{"compound": "HfF4(100)", "system": "reaction Hf* + F* + CH3OH(g) → Hf(OCH3)* + HF(g) at a top Hf atom (originally bonded to 6 F), 1.52 nm² cell", "method": "RPBE//r²SCAN+rVV10", "remark": "not checked against measurements", "ligand uptake energy (negative = exothermic) [eV]": 0.15}
{"compound": "α-AlF3(01-12) with one added AlF3 unit", "system": "reaction Al* + NMe3(g) → Al(NMe3)* at the added Al atom (originally bonded to 5 F), 1.92 nm² cell", "method": "rev-vdW-DF2//r²SCAN+rVV10", "remark": "not checked against measurements; a state may be metastable", "ligand uptake energy (negative = exothermic) [eV]": -1.24}
{"compound": "fluorinated (-111) surface of monoclinic HfO2 with 18.3 F atoms per nm²", "system": "reaction Hf(HCOO)2* + F* + HCOOH(g) → Hf(HCOO)3* + HF(g) at a top Hf atom (originally bonded to already come out onto the surface, 6.3 Å from its site, and has 6 F), reconstructed surface, 1.31 nm² cell", "method": "HSE06-D3(BJ)//r²SCAN+rVV10", "remark": "not checked against measurements; the surface has many rebuilt forms, and lower ones may exist; the surface is metastable, as it has a lower form", "ligand uptake energy (negative = exothermic) [eV]": 0.01}
{"compound": "β-ZrF4(100) plus one ZrF4 formula unit", "system": "reaction Zr* + TMEDA(g) → Zr(TMEDA)* (TMEDA = tetramethylethylenediamine) at the added Zr atom (originally bonded to 6 F), 1.54 nm² slab cell", "method": "rev-vdW-DF2//r²SCAN+rVV10", "remark": "not checked against measurements", "ligand uptake energy (negative = exothermic) [eV]": -2.38}
{"compound": "(10-14) facet of NiCl2", "system": "reaction Ni(SMe2)* + SMe2(g) → Ni(SMe2)2* at a top Ni atom (originally bonded to 5 Cl), 1.44 nm² slab cell", "method": "RPBE//r²SCAN+rVV10", "remark": "not checked against measurements", "ligand uptake energy (negative = exothermic) [eV]": 0.24}
{"compound": "surface-chlorinated monoclinic HfO2(-111) (Cl coverage: 9.2 atoms/nm²)", "system": "reaction Hf(OCH3)2* + Cl* + CH3OH(g) → Hf(OCH3)3* + HCl(g) at a top Hf atom (originally bonded to 4 O and 3 Cl), 1.31 nm² slab cell", "method": "RPBE//r²SCAN+rVV10", "remark": "not checked against measurements; includes the strain of a crowded layer; may include a rearrangement of the surface", "ligand uptake energy (negative = exothermic) [eV]": -1.69}
{"compound": "fluorinated β-phase Ga2O3(010) with 11.6 F per square nanometre", "system": "reaction Ga(OCH3)2* + F* + CH3OH(g) → Ga(OCH3)3* + HF(g) at a top Ga atom (originally bonded to 3 F and 2 O), 1.37 nm² slab cell", "method": "RPBE//r²SCAN+rVV10", "remark": "not checked against measurements; a state may be metastable; the surface is metastable, as it has a lower form", "ligand uptake energy (negative = exothermic) [eV]": 0.65}
{"compound": "fivefold-coordinated site on GaF3(01-12)", "system": "reaction Ga* + F* + Al(CH3)3(g) → Ga(CH3)* + AlF(CH3)2(g) at a top Ga atom (originally bonded to 5 F), 2.01 nm² slab cell", "method": "RPBE//r²SCAN+rVV10", "remark": "not checked against measurements; a state may be metastable", "ligand uptake energy (negative = exothermic) [eV]": -0.38}